Calculated properties

Crystal  Symmetry  Case  Functional  Remark  Result
isolated In adatom on W(100)  -  -  transition-state theory on r2SCAN+rVV10  this method missed its lab check on barriers; the slab's magnetism may be an artefact  k_hop,2 per path, second-easiest direction (T = 25 °C) 2.7e-08 s⁻¹; k_hop,2 per path, second-easiest direction (T = 100 °C) 0.00030 s⁻¹; k_hop,2 per path, second-easiest direction (T = 250 °C) 13 s⁻¹; k_hop,2 per path, second-easiest direction (T = 400 °C) 4600 s⁻¹
Si-N scission by HF with H₃PO₄ (aqueous, SiCN modeled as the cluster Si(CH₃)(OH)₂-NHSiH₃)  -  reactants plus 3 explicit H2O, preformed etchant complex conc. 1 M, associative mechanism  ωB97M-V/SMD//B3LYP-D4  this method missed its lab check; ωB97M-V's Si-N barriers are far below those from measured etch rates  gas-phase electronic contribution to the activation free energy at 25 °C -70.4 kJ mol⁻¹; implicit solvation contribution to the free energy barrier at 25 °C 33.7 kJ mol⁻¹; zero-point component ΔE_ZPE of the Gibbs activation energy at 25 °C 10.8 kJ mol⁻¹; finite-temperature enthalpy correction to the Gibbs free energy barrier (without ZPVE) at 25 °C -3.5 kJ mol⁻¹; contribution of the entropy of activation to ΔG‡ at 25 °C (−TΔS‡) 64.6 kJ mol⁻¹
the gas-phase silylation Pt(acac)2 + SiHCl3 → Pt(SiCl3)(acac) + Hacac  -  Hacac: acetylacetone (enol), acac: acetylacetonate  transition-state theory with Eckart tunneling on ωB97M-V//ωB97X-D3(BJ)  not checked against measurements  base-10 logarithm of the high-pressure-limit probability of reaction per collision at 100 °C -20.0; base-10 logarithm of the high-pressure-limit probability of reaction per collision at 200 °C -16.9; base-10 logarithm of the high-pressure-limit probability of reaction per collision at 300 °C -14.9; base-10 logarithm of the high-pressure-limit probability of reaction per collision at 400 °C -13.5
Q³ α-cristobalite SiO₂(101) surface (4.9 SiOH nm⁻²)  -  band of the rock of CH3 bonded to N (mixed with the rock of CH3 bonded to C; the higher in wavenumber of 2 such; one mode per cell) at the reacting site before the step O-Hf(NEtMe)(OH)2* + H2O → O-Hf(OH)3* + HNEtMe (earlier: Hf(NEtMe)4 binds at O-H and loses NEtMe as HNEtMe, then H2O replaces the grafted group's NEtMe with OH, releasing HNEtMe (twice)), lateral cell size 1.6 nm²  r2SCAN+rVV10  not checked against measurements  per-cell infrared absorption intensity for light polarized normal to the surface 13 km/mol
thermal ALD of NiAl on Al-terminated NiAl(100) from Ni(EtCp)2, then Al(CH3CH(CH2)CH3)3  -  doses: 10 Pa for 2 s then 100 Pa for 10 s, with 5 s purges  a mean-field microkinetic model on RPBE//rev-vdW-DF2 (worse than guessing on published processes)  this model missed its lab check; the model has no sink for the precursor's carbon, so any that stays limits growth; no growth of NiAl, with solid C favoured; that may be false, as this functional puts deposition too far uphill; the co-reactant alone keeps depositing its own metal; not yet steady  net growth per cycle (GPC) of Al at 400 °C 0.14 atoms/nm²; net growth per cycle (GPC) of Ni at 400 °C 0.00 atoms/nm²
Al₂Ti  #65  carbon interstitial adjacent to a missing aluminum atom (Cᵢ–v_Al), vacancy on the 2d Al site, in a hole beside the vacant site, with the a axis shorter than b  PBEsol + defect scattering theory  not checked against measurements; probably only metastable against splitting into two defects  Tr(Δρ0)/(3c) (c → 0) 16.4 μΩ cm per at.%
third transition state (TS3) in the aqueous cleavage of the Si-O bond of Si(OSiH₃)F₂-OSiH₃, a cluster model of SiO₂, by F⁻  -  6 further explicit waters, etchant at 1 mol/L, associative path; at this point: 2 H transfers  ωB97M-V/SMD//B3LYP-D4  -  Wiberg index of the scissile Si–O bond to the leaving group 0.50; partial charge on the central Si from IAO population analysis 1.91 e; IAO charge on the leaving O -0.99 e
initially bare Si0.5Ge0.5(100), with buckled dimers (p(2×2)), after adsorbing 1.6 Cl per nm²  -  1.23 nm² cell  HSE06//r2SCAN+rVV10  one random arrangement of the alloy; r2SCAN+rVV10 missed its lab check on level shifts  E_VBM − E_vac for the upper half of the slab -5.66 eV; lowest unoccupied eigenvalue of the upper half of the slab, aligned to the vacuum level -4.74 eV
4H-silicon carbide  #186  carbon-site fluorine adjacent to silicon-site germanium (F_C–Ge_Si), 4H polytype, charge 0, spin 1/2, on the hexagonal site of Si and the quasi-cubic site of C, about C1 symmetry, nucleus: Si with 3 C at 1.83 to 1.85 Å and 1 Si at 2.65 Å, with the most spin  DFT-HSE06  the isotropic part lacks core polarization  isotropic HFCC of ²⁹Si -116 MHz; anisotropic part b of the silicon-29 hyperfine interaction (where A∥ = a + 2b) -53.9 MHz
amorphous In-Zn oxide (In:Zn = 1:2)  -  O atom (bonded to 3 In; 3.25 Å from the defect) at interstitial H (charge -1; as a hydroxyl; nearest metals In at 2.5 Å, In at 2.6 Å, In at 2.8 Å, In at 2.9 Å and In at 3.3 Å)  HSE06 on r2SCAN geometries  such values missed their lab check; a learned potential made the glass; metals trap two of the electrons, and in HSE06 such forms are almost never as stable as charge +1; includes a lasting rearrangement of the glass  nuclear quadrupole coupling constant C_Q of ¹⁷O 5.24 MHz
normal spinel magnesium aluminate  -  gold interstitial (Auᵢ), Δμi = 0 for all elements, relative to the elemental phases  DFT-HSE06  a lower state may be missing; an unsure finite-size correction; not checked against measurements  charge-state +5 formation energy (EF at the VB maximum) 0.64 eV
orthorhombic-phase Hf₀.₅Zr₀.₅O₂ layer contacted on both sides by W(001), with oxygen added at 6.0 atoms nm⁻²  -  Hf atom (bonded to 6 O at 2.02 to 2.71 Å and 1 N at 2.14 Å; bonded to the added N; 3.0 Å into the orthorhombic Hf0.5Zr0.5O2 from the electrode's outer plane that the polarization points away from) at N on O's site (1.3 Å outside the electrode's outer plane that the polarization points away from) in a stack  DFT-r2SCAN  one small model of the interface; the stack has a lower, rebuilt form  ground-state net Bader charge on the hafnium atom 2.67 e; occupancy gain of the atom carrying the core hole (states within about ±1 eV of EF) 0.22
InGaZnO₄ (IGZO)  #10  indium-site tungsten adjacent to a missing zinc atom (W_In–v_Zn), ordered-cation cell, In site, coordination number 6 (O), d_avg = 2.19 Å, M = 0 μB (q = +1), M = 1 μB (q = 0)  DFT-HSE06  such barriers missed their lab check, and real ones can be far lower  ΔEb for electron capture, q = +1 (classical, from potential energy curves along the configuration coordinate) 0.12 eV; nonradiative electron capture barrier in the Marcus approximation, charge state +1 before capture 0.12 eV; classical h⁺ capture barrier (CCD curve crossing, q_initial = 0) 1.12 eV; hole capture barrier from Marcus theory (initial charge state 0) 0.99 eV
the reaction CH2CHCH* → CHCHCH* + H* on Ni-terminated δ-Ni2Si(100) (axes b < a < c) precovered with 15.3 Si per nm²  -  1.05 nm² cell  harmonic transition-state theory on r2SCAN+rVV10//rev-vdW-DF2  the same calculation in rev-vdW-DF2 missed its lab check on clean surfaces' barriers  log10 of the reverse rate constant in s⁻¹ at 300 °C, per site at unit coverages 2.0
amorphous Al2O3 between Mo(110) electrodes with 6.2 more O per nm²  -  O atom (bonded to 2 Al at 1.72 to 1.88 Å and 1 Y at 2.17 Å; bonded to the added Y; 3.4 Å into the amorphous Al2O3 from the electrode's outer plane) at Y on Al's site (2.4 Å into the amorphous Al2O3 from the electrode's outer plane) in a stack  DFT-r2SCAN  one small model of the interface; the stack has a lower, rebuilt form  ground-state net Bader charge on the oxygen atom -1.63 e; occupancy gain of the atom carrying the core hole (states within about ±1 eV of EF) 0.00
aminated m-HfO₂(001) surface with bridging NH₂ and bridging OH coverages of 3.8 and 3.8 nm⁻², respectively  -  intact adsorbed CO2, surface coverage 0.95 nm⁻²  r2SCAN on r2SCAN+rVV10 geometries  the surface is metastable, as it has a lower form; at best metastable, as a reacted form is lower  change in vacuum level on adsorption (after minus before) 1.08 eV
fragmentation of adsorbed SiH₂Cl₂ into adsorbed SiH₂Cl and one chlorine adatom on the Si-terminated (111) face of C54 TiSi₂ precovered with iodine at an areal density of 5.9 atoms/nm²  -  simulation cell of 1.36 nm² in the surface plane  r2SCAN+rVV10//rev-vdW-DF2  not checked against measurements; the surface itself rearranges; the layer rearranges into a lower form than its reference; the layer has a lower arrangement that the search missed  reaction energy with each species adsorbed separately 0.32 eV
polar Pca2₁ Hf₀.₅Zr₀.₅O₂ with cation-site La and anion-site F fractions of 3.12% and 1.56% respectively  -  unstressed, a single quasi-random Zr₁₆Hf₁₅LaO₆₃F supercell, uniform P reversal in which polar and spacer layers trade places  DFT-r2SCAN  not checked against measurements; another path to the same state is lower  transition-state energy for polarization switching, relative to the initial polar state 64.0 meV per formula unit
corundum (alumina)  -  oxygen-site hydrogen (H_O), spin-1/2 defect with net charge -2, off-site H in a vacancy-interstitial-type geometry  HSE06 (partly with r2SCAN force constants) + T-matrix  not checked against measurements; the defect's scattering is probably a little low; a charged defect's resonance can depend on the cell's size; leaves out scattering by the defect's spin or reorientation  frequency of the lowest phonon-scattering resonance, sharp or broad, determined from scattering phase shifts 4.1 THz
SiH₃N(CH₃)₂* dissociating to N(CH₃)₂* + SiH₃* on Co/Si-terminated CoSi(100) carrying 0.6 preadsorbed iPr-dad per square nanometre  -  1.56 nm² cell, iPr-dad: 1,4-diisopropyl-1,4-diazabutadiene  harmonic transition-state theory on r2SCAN+rVV10//rev-vdW-DF2  the same calculation in rev-vdW-DF2 missed its lab check on clean surfaces' barriers; it may split as it lands; the energy of spin polarization is rev-vdW-DF2's; only an estimate, as no saddle converged; the slab's lower magnetic state isn't used; may be too fast, as any rise to the separated fragments isn't counted  base-10 logarithm of the forward reaction rate constant in s⁻¹ at 200 °C -0.6; base-10 logarithm of the forward reaction rate constant in s⁻¹ at 300 °C 1.8; base-10 logarithm of the forward reaction rate constant in s⁻¹ at 400 °C 3.6
AlSb  -  aluminum-site bismuth  DD-RSH-CAM  -  minimum stable charge q_min 0.00 e
zinc-blende InP  F-43m  O on P's site next to interstitial H, charge +1, spin 1/2, about C3v symmetry, nucleus: P with 4 In at 2.55 to 2.56 Å, 8.11 Å from the atom with the most spin, mean of 3 alike  PBEsol on HSE06 geometries  this charge is never the stable one; the isotropic part lacks core polarization; in a test radical the isotropic part was over 25% off the all-electron value  isotropic hfcc a(³¹P) 29.6 MHz; dipolar ³¹P hyperfine coupling T (A∥ = A_iso + 2T) 4.93 MHz
reaction Al(CH3CH(CH2)CH3)I* → Al(CH3CH(CH2)CH3)* + I* on Al/Cu-terminated θ-CuAl2(101)  -  -  optB88-vdW//rev-vdW-DF2  this method puts whole depositions too far uphill  reaction energy with each species adsorbed separately 0.01 eV
wurtzite ZnO  P63mc  N on O's site next to a vacancy of Zn, net spin 2 μB at charge +1 and 1 μB at charge 0, in a metastable form at charge +1  HISS + one-dimensional multiphonon theory with HSE06 coupling  one charge is never the lowest (negative U); from an extrapolated curve; other routes probably dominate; such values missed their lab check badly, and real capture can be far faster  electron trapping cross-section at 300 K, direct multiphonon mechanism, trap charge +1 before capture 1.6e-17 cm²
non-crystalline Ta₂O₅ carrying 4.7 OH per nm² of surface  -  surface O atom (bonded to 2 H and Ta; donating an H bond to Cl; 2.0 Å below the adsorbate-free surface's top heavy atom) beside the adsorbed product of the step O-H* + TaCl5 → O-TaCl4* + HCl, surface coverage 0.79 nm⁻²  r2SCAN on r2SCAN+rVV10 geometries  one small patch, and a learned potential made the glass; the surface is metastable, as it has a lower form; the product may have lower forms  net Bader charge of the oxygen atom in the ground state -1.30 e; q_Bader(O) with the core hole (hole charge included) -0.96 e
clean Ge(100)-p(2×2) surface with asymmetric dimers  -  C atom (bonded to 3 H and Pt; one of 3 alike) of intact adsorbed Pt(MeCp)Me3, surface coverage 0.78 nm⁻²  r2SCAN ΔSCF on r2SCAN+rVV10 geometries  not checked against measurements; partly dissociated, with a bond stretched by over 18%; at best metastable, as a reacted form is lower  core-level C 1s binding-energy shift (relative to C bonded to 3 H and Pt in gaseous Pt(MeCp)Me3) -1.16 eV; initial-state part of the C 1s shift (relative to C bonded to 3 H and Pt in gaseous Pt(MeCp)Me3) 0.72 eV; final-state (screening) part of the C 1s shift (relative to C bonded to 3 H and Pt in gaseous Pt(MeCp)Me3) -1.88 eV
adsorbate-free (111) surface of CoSi₂ with Si/Co/Si as its top three atomic layers  -  I atom (in I2Si; bonded to Si) of reacted SiI4 (split into I2Si (on Co and Si) and 2 × I (on Co and Si)), surface coverage 0.91 nm⁻²  r2SCAN+rVV10  other products may be lower  I-Si bond distance 2.46 angstrom; height above the topmost non-hydrogen atom of the adsorbate-free surface 3.7 angstrom
ZrSi₂ (zirconium disilicide)  #63  carbon interstitial (Cᵢ), additional low-energy C_i geometry, neighbours Si ×3 and Zr ×2, nearest pristine-lattice Si site at 1.83 Å  RPBE on rescaled r2SCAN geometries  not checked against measurements  energy above the r2SCAN ground-state configuration (C coordinated by 3 Si and 2 Zr, ZPE not included) 0.08 eV
vitreous Ta₃N₅  -  reaction Ta-N + CH3OH → Ta-OCH3 + H-N of one molecule with one Ta-N bond, one reaction site selected for a low transition state, bond length 2.11 Å, 6 N on the attacked Ta, 4 Ta on the leaving N, angles to that bond at N of 95°, 119° and 148°  rev-vdW-DF2 on r2SCAN+rVV10 geometries  barely checked against measurements; a learned potential made the glass; other bonds change too; probably about 0.2 eV too low, to judge by coupled cluster on molecules; the search is unsure in glasses with a metal; the attacked bond doesn't fully break  transition-state energy relative to the gas-phase molecule and pristine glass 1.30 eV; ETS − E(lowest state of the molecule beside the bond) 0.56 eV
Mg and Zr co-doped wurtzite GaN (8.33% and 8.33% of cation sites, respectively)  -  (0001) film, equibiaxial strain 0%, one SQS realization (Ga₄₀Mg₄Zr₄N₄₈), lowest unconstrained path found for polarization switching in 48 f.u.  DFT-PBEsol  not checked against measurements  transition-state energy for polarization switching, relative to the initial polar state 97.0 meV per formula unit
amorphous phase of In-Ga-Zn-O with 5:1:6 cation stoichiometry  -  O atom (bonded to 2 In and 1 Zn; 2.99 Å from the defect) at an O vacancy with one H 2.7 Å away (charge -1; as H on metal; the missing O was bonded to 2 In and 2 Zn; the metals nearest to the vacant site are In at 1.7 Å, Zn at 1.9 Å, In at 2.0 Å, Zn at 2.7 Å and Ga at 3.6 Å)  HSE06 on r2SCAN geometries  such values missed their lab check; a learned potential made the glass; it may ionize in a larger cell; metals trap two of the electrons, and in HSE06 such forms are almost never as stable as charge +1  nuclear quadrupole coupling constant C_Q of ¹⁷O 4.44 MHz
bare Mo(110) surface  -  band of the symmetric N-H stretch of NH2 bonded to two Mo (one mode per cell) at the reacting site before the step NH2* → NH* + H* (earlier: NH2 is adsorbed alone), lateral cell size 1.1 nm²  DFT-PBEsol  -  average length of the bonds undergoing the stretching vibration 1.027 angstrom